DFT results

When a free-standing ZrO2 slab (parent phase: antipolar orthorhombic Pbca, orientation: (001), cation layers: 6) (hkl for a 10.1 × 5.3 × 5.1 Å cell, adsorbate-free, 2 Zr → Al substitution + 1 O vacancy per 53 Å² cell, Al in cation layer 1 from the surface) is calculated with PBEsol on r2SCAN+rVV10 geometries (remark: the same calculation in r2SCAN+rVV10 missed its lab check; the doped film is only metastable with the dopants in the middle; includes a rearrangement of a face with the dopants in the middle), the dopant site energy relative to the mid-film position (negative = more stable) is -1.023 eV per Al.
We ran PBEsol on r2SCAN+rVV10 geometries on a free-standing (111) film of 6 cation layers cut from polar orthorhombic (Pca21) HfO2 (polar axis c, with 1 × (OH⁻ added on the positive face and H⁺ added on the negative face), doped with 2 Al for Hf and 1 O vacancy per 45 Å² cell, dopants in the outermost cation layer at the polarization's negative face) (remark: the same calculation in r2SCAN+rVV10 missed its lab check; includes a lasting rearrangement of the host; the doped film is only metastable with the dopants in the middle) and found that its dopant site energy relative to the mid-film position (negative = more stable) is -0.672 eV per Al.